Simulation summary

r²SCAN predicts that Sr8AgIn2 in C2/m, no. 12 has an electronic density of states at the Fermi level N(E_F) of 0.52 per eV per atom.